Relaxed structures from a DFT study of interstitial O near the interface of amorphous HfO2 on amorphous InGaZn4O7

They can include metastable forms and reference structures, such as a clean host or a free molecule. Learned potentials proposed many of the starting structures, and made any amorphous part.

A periodic cell (Ga11Hf40In11O158Zn44, charge +2), relaxed in r2SCAN:
264
Lattice="11 0 0 0 11 0 0 0 26.5684" pbc="T T T"
O 4.312 8.716 0.018
O 2.982 6.477 0.619
O 10.982 7.138 0.56
O 6.86 9.01 0.56
In 1.526 2.494 0.836
O 9.676 9.51 0.934
Zn 0.131 10.796 1.054
Zn 7.636 6.607 1.201
Zn 5.905 1.728 1.312
O 1.325 4.461 1.434
O 6.183 5.331 1.375
O 6.332 8.112 1.449
Zn 2.822 8.361 1.377
O 1.844 9.972 1.48
O 5.25 10.867 1.507
In 7.966 10.55 1.605
Zn 4.472 6.071 1.938
Zn 3.368 0.039 2.041
O 10.91 1.569 2.04
Zn 10.258 7.952 2.209
O 7.832 1.427 2.42
O 2.699 1.824 2.45
O 5.486 3.043 2.636
O 8.943 4.093 2.691
Ga 9.366 2.333 2.818
Zn 6.967 4.184 2.776
O 8.581 7.149 2.766
O 4.094 7.765 2.878
Zn 5.357 9.164 2.887
Zn 1.535 5.155 3.176
O 7.07 9.911 3.541
O 3.533 5.364 3.584
Zn 1.054 1.815 3.704
In 3.778 3.196 3.736
O 0.211 6.479 3.683
O 10.308 9.156 3.939
O 4.138 10.486 3.956
In 9.112 5.676 4.152
Zn 5.911 0.367 4.349
O 1.764 3.511 4.41
O 10.043 1.855 4.55
O 7.142 4.836 4.64
O 2.233 8.356 4.642
Zn 8.289 8.771 4.579
Ga 3.589 6.956 4.677
Ga 0.457 7.933 4.791
Zn 10.246 10.928 4.75
O 1.393 0.301 5.077
O 5.044 2.058 5.064
Ga 2.841 10.022 5.155
Zn 6.408 3.341 5.538
O 5.118 7.404 5.62
O 8.306 7.186 5.664
Zn 1.093 4.683 5.884
O 10.096 4.95 5.884
Zn 9.625 3.053 6.14
Zn 6.556 6.138 6.081
O 8.933 10.331 6.075
O 2.466 6.08 6.216
O 6.091 10.847 6.322
Ga 1.247 1.365 6.627
O 0.133 7.897 6.593
O 7.829 2.4 6.729
Zn 5.424 8.978 6.721
Zn 4.736 1.248 6.796
Ga 7.759 0.484 6.932
O 0.539 3.014 6.918
O 5.388 4.515 6.879
O 3.412 9.546 6.876
In 9.489 6.572 7.343
O 2.901 1.15 7.408
Zn 10.289 9.556 7.391
Zn 3.741 5.276 7.507
Zn 2.001 7.646 7.569
O 0.085 0.353 7.652
O 7.654 5.53 7.969
O 6.379 8.345 8.332
In 6.612 3.664 8.438
O 5.273 2.018 8.509
Ga 2.715 10.476 8.455
O 7.738 0.265 8.74
Zn 0.676 3.894 8.719
O 10.73 5.579 8.728
O 9.438 8.395 8.747
O 3.496 6.916 8.823
O 1.453 9.143 8.766
O 2.642 4.162 8.881
Zn 3.346 2.367 9.202
Ga 0.253 0.94 9.41
Zn 4.664 8.368 9.43
Zn 5.78 0.552 9.642
In 6.764 6.473 9.604
O 4.224 10.261 9.599
O 2.056 0.787 9.811
O 10.691 2.611 9.797
In 7.75 9.351 9.793
O 5.366 4.91 10.018
In 10.989 8.965 10.318
Zn 8.307 1.363 10.418
O 7.389 3.126 10.41
In 3.307 5.531 10.448
O 10.127 10.895 10.368
Ga 10.317 5.931 10.461
O 6.072 8.017 10.845
O 8.462 6.137 10.866
O 4.089 2.107 11.039
O 0.596 7.12 11.032
O 6.944 10.989 11.093
Zn 5.594 3.367 11.364
O 8.978 8.878 11.497
In 3.328 10.996 11.513
Zn 8.442 4.284 11.627
O 10.441 4.562 11.713
Zn 10.785 2.634 11.759
O 1.591 9.797 11.899
O 2.306 4.601 12.067
O 3.73 6.91 12.082
Zn 2.08 7.96 12.171
Zn 9.437 10.64 12.247
O 9.101 1.608 12.289
Zn 2.755 2.677 12.39
Zn 8.316 7.4 12.534
Ga 5.184 7.969 12.563
O 4.731 9.768 12.579
Zn 6.411 10.794 12.94
O 1.03 1.825 12.96
Zn 0.575 5.447 13.071
O 5.148 4.025 13.159
O 6.562 7.049 13.406
O 3.693 0.942 13.455
O 8.181 4.113 13.545
Zn 3.492 5.13 13.606
Zn 1.049 10.877 13.683
O 6.539 1.629 13.77
O 1.389 7.121 13.763
Ga 8.275 2.28 13.853
O 9.557 6.665 13.858
O 10.216 9.983 13.89
Zn 6.486 5.109 13.95
Zn 10.739 8.126 14.319
O 7.172 9.604 14.291
O 2.957 3.208 14.377
O 10.933 4.263 14.621
Zn 4.085 10.268 14.574
Hf 4.813 2.255 14.678
O 4.524 8.233 14.704
O 2.188 9.735 14.855
Hf 1.136 2.691 14.977
O 9.312 1.532 15.179
Hf 9.27 5.253 15.306
O 3.106 5.766 15.421
Hf 2.58 7.725 15.396
Hf 8.754 10.327 15.389
Hf 6.523 7.859 15.523
O 0.974 0.86 15.608
O 7.253 5.903 15.595
O 4.761 0.686 15.994
O 5.095 3.774 16.036
O 0.642 7.959 16.138
O 8.479 8.346 16.114
O 8.175 3.763 16.208
O 7.533 0.464 16.554
O 10.247 10.001 16.671
O 1.836 3.313 16.8
Hf 1.315 10.268 16.863
O 5.362 6.574 16.999
O 5.878 9.105 17.02
Hf 3.373 4.655 17.113
O 9.793 6.006 17.087
Hf 8.72 2.083 17.204
O 2.906 8.781 17.155
Hf 6.586 4.73 17.352
Hf 10.121 7.996 17.483
Hf 5.826 0.072 17.657
O 1.931 0.683 18.1
O 10.23 3.5 18.057
Hf 4.459 7.937 18.172
O 10.131 1.022 18.3
O 7.228 2.87 18.314
O 2.943 6.245 18.316
Hf 0.898 2.3 18.504
O 4.871 4.29 18.491
O 0.4 9.322 18.647
O 7.67 5.85 18.731
O 8.763 8.658 18.925
O 7.447 0.273 19.021
O 4.687 9.898 18.964
O 5.075 1.509 19.209
O 2.284 3.811 19.211
Hf 9.559 5.115 19.161
O 0.182 6.74 19.238
Hf 9.31 10.607 19.57
O 5.585 7.398 19.823
Hf 4.156 3.25 20.071
Hf 1.792 5.685 20.056
Hf 7.627 7.639 20.241
Hf 7.167 2.002 20.289
O 8.606 3.642 20.378
Hf 1.062 8.838 20.423
O 0.586 2.007 20.506
O 2.684 7.566 20.642
O 2.377 10.344 20.645
Hf 4.34 10.994 20.562
O 10.903 4.659 20.748
O 8.934 1.138 20.842
O 8.934 6.376 20.935
O 10.824 10.373 21.049
O 5.868 3.437 21.1
O 3.31 1.702 21.173
O 3.522 4.996 21.205
O 8.314 9.514 21.293
O 6.141 0.533 21.446
Hf 9.972 2.756 21.555
Hf 4.656 7.364 21.668
O 4.73 9.425 21.846
Hf 1.548 0.788 21.86
O 6.708 7.916 22.128
O 10.897 7.968 22.052
O 1.349 5.918 22.313
Hf 10.17 5.894 22.455
Hf 6.641 9.972 22.619
O 7.817 2.541 22.694
O 5.67 5.897 22.727
O 1.644 3.159 22.908
Hf 9.903 9.879 22.881
O 10.787 1.149 22.985
Hf 6.475 4.076 22.956
O 1.435 9.731 23.025
Hf 2.84 4.623 23.115
O 10.24 3.941 23.214
O 8.218 5.486 23.449
O 3.532 7.386 23.359
Hf 1.494 7.693 23.457
O 4.553 3.503 23.612
O 8.248 10.883 23.565
O 2.409 0.923 23.763
O 8.789 8.281 23.835
Hf 7.073 7.083 24.123
O 5.64 0.68 24.278
O 6.036 8.935 24.442
Hf 0.414 2.515 24.514
O 10.916 6.741 24.48
Hf 7.702 1.513 24.608
Hf 3.976 1.92 24.82
O 2.412 5.716 24.801
O 10.688 9.734 24.828
Zn 9.04 4.193 24.903
O 7.082 3.57 24.963
Hf 1.759 10.441 25.012
O 9.452 2.146 25.159
O 5.586 6.159 25.339
O 2.061 8.429 25.282
Hf 3.884 7.194 25.433
O 2.293 2.986 25.514
O 10.883 4.175 25.734
Hf 9.828 8.097 25.67
O 3.557 0.133 25.862
O 8.204 6.91 25.95
Hf 5.444 10.276 25.949
O 0.762 0.926 26.049
Zn 5.808 4.381 26.237
O 7.196 0.454 26.361
O 4.962 2.642 26.419
Hf 1.078 5.643 26.38

A periodic cell (Ga11Hf40In11O158Zn44, charge +2), relaxed in r2SCAN:
264
Lattice="11 0 0 0 11 0 0 0 26.5684" pbc="T T T"
O 4.391 8.616 0.274
O 5.172 7.412 0.493
O 10.873 7.102 0.562
O 2.806 6.535 0.72
In 1.436 2.507 0.848
O 9.715 9.504 0.869
O 6.782 9.088 1.009
Zn 0.179 10.759 1.043
Zn 7.25 7.159 1.119
O 6.245 5.432 1.309
Zn 5.93 1.802 1.44
O 5.182 0.001 1.51
O 1.229 4.46 1.485
O 1.888 9.947 1.504
Zn 2.715 8.278 1.672
In 8.055 10.565 1.651
O 10.859 1.546 2.03
Zn 4.482 6.075 1.992
Zn 3.336 0.077 2.135
Zn 10.092 7.931 2.186
O 7.814 1.493 2.328
O 2.635 1.866 2.468
O 5.422 3.22 2.609
O 8.94 4.143 2.713
Zn 6.974 4.315 2.728
Zn 5.518 9.222 2.666
Ga 9.335 2.382 2.803
O 8.348 7.26 2.752
O 4.231 7.825 2.957
Zn 1.456 5.199 3.205
O 3.464 5.43 3.58
O 0.097 6.549 3.625
O 7.07 10.03 3.635
Zn 1.004 1.855 3.716
In 3.729 3.24 3.735
O 10.231 9.201 3.911
O 4.046 10.554 3.977
In 9.025 5.761 4.129
Zn 5.809 0.325 4.416
O 1.718 3.556 4.426
O 9.99 1.893 4.535
O 2.18 8.377 4.541
O 7.088 4.899 4.633
Zn 8.216 8.833 4.631
Ga 3.598 7.021 4.674
Zn 10.181 10.964 4.745
Ga 0.393 7.987 4.755
O 5.015 2.093 5.045
O 1.307 0.32 5.081
Ga 2.765 10.042 5.145
Zn 6.374 3.382 5.501
O 8.277 7.229 5.675
O 5.057 7.393 5.741
Zn 1.052 4.723 5.904
O 10.056 5.001 5.857
Zn 9.577 3.106 6.113
Zn 6.531 6.159 6.12
O 8.895 10.377 6.101
O 2.421 6.125 6.218
O 6.019 10.877 6.397
Ga 1.197 1.389 6.63
O 0.106 7.95 6.564
O 7.784 2.438 6.724
Zn 4.686 1.335 6.791
Zn 5.37 9.009 6.754
Ga 7.71 0.525 6.941
O 0.485 3.04 6.915
O 5.349 4.516 6.884
O 3.308 9.515 6.865
In 9.473 6.6 7.336
O 2.859 1.157 7.395
Zn 10.252 9.586 7.391
Zn 3.717 5.326 7.494
Zn 2 7.701 7.54
O 0.069 0.365 7.674
O 7.622 5.56 7.963
In 6.584 3.685 8.433
O 6.361 8.373 8.354
O 5.235 2.046 8.522
Ga 2.675 10.492 8.451
Zn 0.649 3.909 8.719
O 10.695 5.593 8.729
O 9.418 8.411 8.747
O 7.72 0.301 8.75
O 3.478 6.935 8.833
O 1.431 9.149 8.79
O 2.614 4.181 8.879
Zn 3.316 2.39 9.215
Ga 0.234 0.955 9.425
Zn 4.642 8.381 9.448
Zn 5.758 0.561 9.621
In 6.744 6.491 9.615
O 4.197 10.275 9.585
O 2.041 0.807 9.817
O 10.675 2.626 9.808
In 7.731 9.372 9.795
O 5.345 4.928 10.025
In 10.965 8.966 10.318
Zn 8.275 1.386 10.424
O 7.369 3.151 10.411
In 3.285 5.544 10.446
O 10.113 10.899 10.374
Ga 10.294 5.94 10.465
O 8.441 6.148 10.875
O 6.046 8.028 10.863
O 4.07 2.123 11.05
O 6.912 0.004 11.088
O 0.569 7.128 11.053
Zn 5.575 3.386 11.364
In 3.318 0.007 11.508
O 8.952 8.887 11.5
Zn 8.423 4.297 11.637
O 10.423 4.575 11.721
Zn 10.773 2.649 11.766
O 1.585 9.81 11.914
O 2.294 4.61 12.076
O 3.711 6.911 12.096
Zn 2.067 7.971 12.177
Zn 9.429 10.651 12.239
O 9.086 1.619 12.284
Zn 2.744 2.688 12.399
Zn 8.302 7.408 12.544
Ga 5.166 7.969 12.576
O 4.71 9.772 12.589
Zn 6.397 10.796 12.933
O 1.018 1.842 12.969
Zn 0.57 5.454 13.069
O 5.144 4.03 13.168
O 6.547 7.041 13.415
O 3.678 0.947 13.461
O 8.184 4.121 13.561
Zn 3.49 5.143 13.611
Zn 1.05 10.886 13.685
O 6.535 1.629 13.773
O 1.383 7.126 13.774
Ga 8.268 2.288 13.851
O 9.545 6.675 13.875
O 10.213 9.992 13.877
Zn 6.486 5.101 13.971
Zn 10.737 8.137 14.309
O 7.158 9.596 14.276
O 2.958 3.215 14.382
O 10.938 4.279 14.634
Zn 4.08 10.269 14.577
Hf 4.812 2.256 14.683
O 4.51 8.226 14.707
O 2.186 9.74 14.873
Hf 1.137 2.703 14.985
O 9.309 1.536 15.17
Hf 9.282 5.266 15.332
O 3.108 5.767 15.439
Hf 2.571 7.723 15.41
Hf 8.736 10.345 15.357
Hf 6.514 7.849 15.516
O 0.968 0.868 15.605
O 7.265 5.901 15.61
O 4.761 0.681 15.993
O 5.107 3.766 16.043
O 0.63 7.981 16.142
O 8.467 8.355 16.103
O 8.202 3.769 16.233
O 7.526 0.476 16.534
O 10.222 10.026 16.639
O 1.851 3.315 16.807
Hf 1.298 10.273 16.856
O 5.373 6.556 17.009
O 5.868 9.1 16.996
Hf 3.396 4.645 17.128
O 9.819 6.024 17.124
Hf 8.736 2.071 17.206
O 2.892 8.76 17.185
Hf 6.606 4.718 17.374
Hf 10.077 8.032 17.45
Hf 5.839 0.064 17.651
O 1.944 0.682 18.079
O 10.255 3.507 18.066
Hf 4.471 7.922 18.174
O 10.149 1.03 18.306
O 7.244 2.845 18.321
O 2.975 6.221 18.344
Hf 0.919 2.296 18.509
O 4.894 4.258 18.508
O 0.316 9.372 18.634
O 7.688 5.806 18.757
O 8.743 8.626 18.929
O 7.487 0.251 19
O 4.726 9.867 18.961
O 5.095 1.471 19.208
O 2.316 3.778 19.227
Hf 9.571 5.098 19.19
O 0.282 6.815 19.34
Hf 9.348 10.576 19.557
O 5.627 7.421 19.828
Hf 4.189 3.207 20.087
Hf 1.841 5.643 20.097
Hf 7.202 1.964 20.282
Hf 7.653 7.648 20.305
O 8.646 3.607 20.375
Hf 1.056 8.738 20.356
O 0.629 1.968 20.515
O 2.389 10.278 20.542
Hf 4.35 10.942 20.554
O 10.942 4.644 20.747
O 2.729 7.54 20.668
O 8.971 1.095 20.848
O 8.965 6.363 20.977
O 10.872 10.309 21.047
O 5.897 3.354 21.127
O 3.326 1.636 21.177
O 3.576 4.971 21.198
O 8.351 9.483 21.294
O 6.167 0.481 21.429
Hf 10.013 2.713 21.559
Hf 4.679 7.354 21.649
Hf 1.581 0.677 21.82
O 4.68 9.419 21.92
O 10.96 7.949 22.062
O 6.689 7.991 22.189
O 1.393 5.893 22.35
O 5.842 5.843 22.482
Hf 10.226 5.867 22.486
O 7.878 2.512 22.699
Hf 6.577 10.025 22.72
Hf 9.89 9.806 22.829
O 10.854 1.118 22.951
O 1.764 3.235 22.983
Hf 6.529 4.038 22.979
O 1.647 9.694 22.989
O 10.322 3.9 23.202
Hf 2.983 4.675 23.152
O 3.571 7.1 23.348
Hf 1.554 7.688 23.438
O 8.299 5.428 23.521
O 4.63 3.429 23.622
O 8.295 10.813 23.585
O 2.394 0.954 23.778
O 8.86 8.182 23.757
Hf 7.093 7.041 24.071
O 5.771 0.556 24.25
Hf 0.58 2.429 24.478
O 0.001 6.705 24.513
Hf 7.8 1.47 24.633
O 6.024 8.837 24.581
O 10.821 9.602 24.732
Hf 4.06 1.854 24.845
Zn 9.16 4.079 24.883
O 7.207 3.504 24.994
O 2.503 5.564 24.959
O 5.561 5.879 25.024
Hf 1.869 10.39 24.984
O 9.579 2.073 25.117
O 2.285 8.387 25.229
Hf 3.886 7.021 25.481
O 2.43 2.83 25.614
Hf 9.821 8.081 25.643
O 0.011 4.051 25.737
O 3.714 10.949 25.76
O 8.091 7.07 25.928
O 0.839 0.83 26.045
Hf 5.654 10.246 26.055
O 7.334 0.413 26.337
Zn 5.95 4.354 26.256
O 5.149 2.565 26.376
Hf 1.04 5.642 26.431

A periodic cell (Ga11Hf40In11O158Zn44, charge +2), relaxed in r2SCAN:
264
Lattice="11 0 0 0 11 0 0 0 26.5684" pbc="T T T"
O 4.381 8.626 0.15
O 10.936 7.141 0.562
O 2.913 6.504 0.662
In 1.487 2.529 0.822
O 9.681 9.535 0.897
O 6.837 4.906 0.966
O 6.735 9.062 0.956
Zn 0.135 10.805 1.037
Zn 7.523 7.328 1.168
Zn 5.794 1.855 1.432
O 5.147 0.031 1.512
O 1.3 4.488 1.464
Zn 2.853 8.401 1.459
O 1.846 9.991 1.477
O 6.121 5.999 1.556
In 7.967 10.609 1.6
O 10.878 1.58 2.03
Zn 4.245 6.015 2.017
Zn 3.305 0.076 2.159
Zn 10.237 8.003 2.205
O 7.767 1.563 2.316
O 2.651 1.897 2.469
O 5.327 3.391 2.521
Zn 5.51 9.165 2.55
Ga 9.347 2.348 2.815
Zn 7.036 4.139 2.78
O 8.983 4.127 2.787
O 8.495 7.336 2.834
O 4.202 7.823 2.901
Zn 1.411 5.156 3.228
O 7.059 10.001 3.576
Zn 1.013 1.833 3.711
O 3.396 5.434 3.667
O 0.126 6.534 3.67
In 3.718 3.247 3.781
O 10.297 9.202 3.938
O 4.007 10.592 3.995
In 9.058 5.77 4.155
Zn 5.798 0.262 4.387
O 9.981 1.869 4.546
O 1.699 3.53 4.458
Zn 8.235 8.764 4.509
O 7.092 4.861 4.605
O 2.197 8.384 4.61
Ga 3.6 7.066 4.655
Ga 0.421 7.971 4.797
Zn 10.187 10.947 4.769
O 5.044 2.094 5.009
O 1.304 0.328 5.096
Ga 2.764 10.06 5.178
Zn 6.393 3.361 5.54
O 8.242 7.209 5.683
O 5.061 7.401 5.722
Zn 1.048 4.722 5.938
O 10.047 4.993 5.883
Zn 9.581 3.092 6.12
Zn 6.521 6.152 6.104
O 8.886 10.365 6.1
O 2.389 6.122 6.278
O 6.019 10.876 6.377
Ga 1.194 1.393 6.641
O 0.08 7.938 6.594
O 7.788 2.433 6.734
Zn 4.684 1.322 6.762
Zn 5.376 9.007 6.758
Ga 7.707 0.513 6.934
O 0.472 3.035 6.938
O 5.361 4.537 6.871
O 3.336 9.54 6.888
O 2.863 1.172 7.396
In 9.457 6.595 7.352
Zn 10.221 9.584 7.392
Zn 3.715 5.325 7.499
Zn 1.974 7.668 7.581
O 0.078 0.348 7.681
O 7.619 5.551 7.978
In 6.585 3.686 8.445
O 6.356 8.369 8.36
O 5.237 2.05 8.496
Ga 2.678 10.49 8.456
O 7.712 0.295 8.745
Zn 0.649 3.912 8.736
O 10.696 5.596 8.739
O 9.405 8.408 8.759
O 1.446 9.135 8.807
O 2.616 4.177 8.883
O 3.49 6.929 8.853
Zn 3.32 2.384 9.202
Ga 0.233 0.952 9.428
Zn 4.638 8.387 9.456
Zn 5.757 0.571 9.611
In 6.736 6.494 9.621
O 4.202 10.282 9.592
O 2.039 0.802 9.816
O 10.672 2.621 9.814
In 7.721 9.372 9.804
O 5.35 4.917 10.024
In 10.961 8.966 10.318
Zn 8.281 1.378 10.421
O 7.371 3.141 10.414
O 10.108 10.898 10.375
In 3.292 5.534 10.453
Ga 10.288 5.942 10.473
O 8.434 6.147 10.88
O 6.042 8.028 10.871
O 4.073 2.119 11.038
O 6.907 0.008 11.085
O 0.561 7.13 11.061
Zn 5.579 3.374 11.367
In 3.318 0.004 11.506
O 8.947 8.889 11.507
Zn 8.421 4.294 11.636
O 10.42 4.573 11.724
Zn 10.77 2.647 11.771
O 1.585 9.808 11.914
O 2.289 4.602 12.072
O 3.711 6.902 12.107
Zn 2.066 7.968 12.173
Zn 9.429 10.65 12.243
O 9.085 1.615 12.285
Zn 2.745 2.683 12.396
Zn 8.296 7.408 12.547
Ga 5.162 7.967 12.587
O 4.708 9.772 12.592
Zn 6.397 10.793 12.93
O 1.017 1.838 12.97
Zn 0.567 5.455 13.069
O 5.139 4.027 13.163
O 3.673 0.953 13.45
O 6.544 7.035 13.418
O 8.179 4.117 13.559
Zn 3.487 5.146 13.603
Zn 1.049 10.885 13.684
O 6.529 1.628 13.764
Ga 8.263 2.284 13.848
O 1.381 7.127 13.772
O 9.545 6.67 13.869
O 10.215 9.99 13.879
Zn 6.48 5.096 13.971
Zn 10.734 8.133 14.303
O 7.156 9.59 14.271
O 2.955 3.217 14.381
O 10.935 4.275 14.631
Zn 4.079 10.273 14.573
Hf 4.808 2.256 14.677
O 4.512 8.226 14.702
O 2.187 9.745 14.872
Hf 1.137 2.703 14.982
O 9.306 1.529 15.163
Hf 9.278 5.261 15.324
O 3.104 5.771 15.429
Hf 2.573 7.728 15.404
Hf 8.732 10.335 15.355
Hf 6.512 7.843 15.519
O 0.964 0.871 15.612
O 7.261 5.896 15.611
O 4.755 0.677 15.982
O 5.106 3.768 16.031
O 0.63 7.987 16.134
O 8.472 8.345 16.093
O 8.198 3.762 16.221
O 7.516 0.471 16.518
O 10.216 10.023 16.645
O 1.849 3.32 16.807
Hf 1.297 10.273 16.857
O 5.359 6.551 17.003
O 5.87 9.091 16.999
Hf 3.393 4.653 17.117
O 9.822 6.014 17.115
Hf 8.727 2.064 17.191
O 2.89 8.759 17.18
Hf 6.599 4.709 17.366
Hf 10.086 8.019 17.449
Hf 5.83 0.056 17.642
O 1.948 0.68 18.084
O 10.243 3.497 18.061
Hf 4.461 7.91 18.18
O 10.153 1.02 18.28
O 7.23 2.835 18.302
O 2.969 6.221 18.339
Hf 0.914 2.296 18.499
O 4.883 4.254 18.496
O 0.319 9.368 18.633
O 7.681 5.806 18.738
O 8.742 8.623 18.908
O 7.481 0.241 18.979
O 4.715 9.862 18.953
O 5.076 1.47 19.193
O 2.303 3.782 19.234
Hf 9.563 5.098 19.181
O 0.275 6.814 19.326
Hf 9.35 10.564 19.534
O 5.617 7.394 19.831
Hf 4.17 3.205 20.074
Hf 1.832 5.647 20.1
Hf 7.194 1.95 20.261
Hf 7.645 7.652 20.285
O 8.627 3.62 20.354
Hf 1.052 8.737 20.361
O 0.612 1.975 20.498
Hf 4.336 10.942 20.543
O 2.378 10.278 20.56
O 10.927 4.652 20.744
O 2.727 7.542 20.659
O 8.977 1.103 20.792
O 8.948 6.362 20.961
O 10.857 10.311 21.034
O 5.896 3.373 21.08
O 3.318 1.64 21.179
O 3.585 4.99 21.203
O 8.335 9.486 21.268
O 6.156 0.488 21.407
Hf 9.989 2.724 21.552
Hf 4.679 7.337 21.665
Hf 1.551 0.692 21.808
O 4.692 9.408 21.879
O 10.951 7.942 22.051
O 6.697 7.951 22.165
O 1.397 5.898 22.33
Hf 10.209 5.882 22.479
O 7.905 2.491 22.628
O 5.769 5.853 22.666
Hf 6.572 10.005 22.689
Hf 9.882 9.812 22.823
O 10.818 1.142 22.929
O 1.744 3.23 22.943
Hf 6.556 4.026 22.902
O 1.576 9.696 23.008
O 10.309 3.914 23.2
Hf 2.957 4.666 23.153
O 3.579 7.25 23.375
Hf 1.551 7.681 23.445
O 8.285 5.439 23.502
O 8.275 10.822 23.544
O 4.642 3.464 23.61
O 8.855 8.193 23.749
O 2.33 0.956 23.759
Hf 7.1 7.059 24.106
O 5.721 0.559 24.197
Hf 0.533 2.459 24.466
O 10.971 6.713 24.495
O 6.036 8.855 24.518
Hf 7.762 1.442 24.619
Hf 4.019 1.819 24.755
O 10.733 9.698 24.753
O 7.155 3.476 24.876
Zn 9.124 4.097 24.885
O 2.466 5.66 24.88
Hf 1.799 10.407 24.999
O 9.53 2.099 25.109
O 5.573 6.069 25.301
O 2.13 8.396 25.275
O 2.397 2.889 25.539
Hf 3.907 7.166 25.487
Hf 9.854 8.107 25.638
O 10.982 4.094 25.739
O 3.644 10.995 25.724
O 8.149 7.096 25.934
O 0.806 0.89 26.045
Zn 5.761 4.253 26.003
Hf 5.543 10.187 26.054
O 7.272 0.401 26.304
O 5.031 2.519 26.333
Hf 1.063 5.657 26.391
